DFT results

At the r2SCAN+D3(BJ) level, SnGe3S4Se2Te2 [Cm] shows an average distance from Ge to its 6 nearest neighbors of 2.682 Å and an average distance from Sn to its 6 nearest neighbors of 2.668 Å.
According to DFT (PBEsol), GeAs5 [C2/m] has an average distance from Ge to its 6 nearest neighbors of 2.666 Å and an average distance from As to its 6 nearest neighbors of 2.688 Å.